Computed values

As1 In3 P2 (space group Cc) by r2SCAN (remark: doubtful: it includes the strain energy of another functional's geometry) -> E_f -0.4 eV atom⁻¹
Fe2 Ni1 Pd1 (space group Pmm2) by PET-OMat-S (machine-learned potential) -> Hill-averaged shear modulus GH 58.82 GPa, isotropic Young's modulus in the Voigt–Reuss–Hill (VRH) scheme 156.1 GPa, Poisson's ratio (Hill) 0.327, polycrystalline longitudinal sound velocity 5.008 km s⁻¹, polycrystalline transverse sound velocity 2.538 km s⁻¹, ΘD (elastic) 364.1 K